ωB97M-V//ωB97X-D3(BJ) run on gas-phase ion-pair formation e⁻ + HfCp(OMe)2 → HfCp(OMe)⁺ + OCH3⁻ + e⁻ (remark: not checked against measurements) finished: thermodynamic threshold energy at 0 K = 9.41 eV
PBE0-D3(BJ) run on gas-phase reaction InMe2(NCO) → InMe2 + NCO finished: In-N bond length to the leaving ligand in the reactant = 2.075 angstrom, sum of Wiberg-Mayer bond orders to the leaving ligand = 0.68, reciprocal of the compliance constant of the bond that breaks = 197 N/m, Bader charge of the leaving ligand in the reactant = -0.72 e, electronic dissociation energy to unrelaxed fragments = 428 kJ/mol